DFT results

Na4SrSi3O9 [R32] / DFT-r2SCAN / formation enthalpy -2.73 eV atom⁻¹
rhombohedral magnesium scandium tantalum oxide (Mg2ScTaO6) [R3], at 300 K / DFT-r2SCAN / median mean free path Λ of thermal energy carriers 71 nm / κ-weighted median phonon speed 3.8 km/s / τ_median of heat-conducting phonons 13 ps
ErSeI [Pmmn], at 600 K / r2SCAN+rVV10 / 50% quantile of the κ_L-weighted phonon frequency distribution 43 cm^-1 / 90% quantile of the κ_L-weighted phonon frequency distribution 122 cm^-1
tetragonal gold indium selenide (AuInSe2) [I-42m] / r2SCAN and r2SCAN+rVV10 / electronic part of the relative permittivity (ε_el) 6.92 / ionic part of the relative permittivity 3.42 / refractive index n 2.63 / birefringence Δn 0.156 / electronic zero-frequency reflectivity R(0) 0.202 / electronic polarisability 17.6 Å³ per formula unit